Computed values

We ran HISS on O-deficient site (V_O) with added N close to the a-HfO$_2$/a-InGa$_3$Zn$_2$O$_8$ interface (5.8 Å into the amorphous HfO2 from interface 1) (remark: one site in one model; includes a wider rearrangement of the stack; the same calculation in HSE06 missed its lab check) and found that its transition level above valence band of amorphous InGa3Zn2O8 (+4/+2) is 2.93 eV and its transition level above valence band of amorphous InGa3Zn2O8 (+2/-1) is 3.22 eV.

When substitutional tin (Sn_Ga) near the interface in an amorphous Al$_2$O$_3$-on-InGa$_3$Zn$_2$O$_8$ stack, both layers amorphous (0.7 Å into the amorphous InGa3Zn2O8 from interface 1) is calculated with TASK (remark: one site in one model; a metastable level in HSE06; the glass itself may hold the carrier; the same calculation in HSE06 missed its lab check), the transition level above valence band of amorphous InGa3Zn2O8 (+1/0) is 2.57 eV.